Computed values

formula  system  functional  remark  result
(101) surface of α-cristobalite SiO<sub>2</sub> with 4.9 Q³ silanols per nm²  reaction O-Si(SiCl3)Cl2* + H2 → O-SiH(SiCl3)Cl* + HCl (co-reactant's ligand exchange; following O-H* + Si2Cl6 → O-Si(SiCl3)Cl2* + HCl; the grafted Si is bonded to one O of the surface; SiCl3 = trichlorosilyl), 1.63 nm² supercell  transition-state theory on HSE06-D3(BJ)//r2SCAN+rVV10  r2SCAN+rVV10 missed its lab check on barriers  log10 of the rate of crossing the barrier in s⁻¹ (from the gas at 1 Torr, per free site, 100 °C) -22.6; log10 of the rate of crossing the barrier in s⁻¹ (from the gas at 1 Torr, per free site, 200 °C) -17.0; log10 of the rate of crossing the barrier in s⁻¹ (from the gas at 1 Torr, per free site, 300 °C) -13.3; log10 of the rate of crossing the barrier in s⁻¹ (from the gas at 1 Torr, per free site, 400 °C) -10.8
H-terminated Si(100)-(2×1) with one H per dimer atom  reaction Si-H* + GeBr4 → Si-GeBr3* + HBr (ligand exchange on a hydrogen-ended surface), 1.18 nm² supercell  transition-state theory on HSE06-D3(BJ)//r2SCAN+rVV10  not checked against measurements  log10 of the rate of crossing the barrier in s⁻¹ (from the gas at 1 Torr, per free site, 100 °C) -10.8; log10 of the rate of crossing the barrier in s⁻¹ (from the gas at 1 Torr, per free site, 200 °C) -8.2; log10 of the rate of crossing the barrier in s⁻¹ (from the gas at 1 Torr, per free site, 300 °C) -6.4; log10 of the rate of crossing the barrier in s⁻¹ (from the gas at 1 Torr, per free site, 400 °C) -5.2; log10 of the rate constant of crossing the barrier in s⁻¹ (from the adsorbed state, 100 °C) -6.3; log10 of the rate constant of crossing the barrier in s⁻¹ (from the adsorbed state, 200 °C) -2.1
hydrogen-covered germanium (001) 2×1 surface  reaction SnH4(g) + H* → SnH3* + H2(g) (exchange with a surface group; the two bonds swap partners) at a surface Ge atom, 2.56 nm² surface cell  transition-state theory on HSE06-D3(BJ)//r2SCAN+rVV10  not checked against measurements  log10 of the rate of crossing the barrier in s⁻¹ (from the gas at 1 Torr, per free site, 300 °C) -9.5; log10 of the rate of crossing the barrier in s⁻¹ (from the gas at 1 Torr, per free site, 400 °C) -7.6; log10 of the rate of crossing the barrier in s⁻¹ (from the gas at 1 Torr, per free site, 500 °C) -6.2; log10 of the rate constant of crossing the barrier in s⁻¹ (from the adsorbed state, 300 °C) -2.9; log10 of the rate constant of crossing the barrier in s⁻¹ (from the adsorbed state, 400 °C) -0.7; log10 of the rate constant of crossing the barrier in s⁻¹ (from the adsorbed state, 500 °C) 1.0